Computed values

With r²SCAN, we obtain for a neutral F interstitial defect in hexagonal tungsten disilicide (27-atom cell, W-rich) a formation energy of 2.80 eV.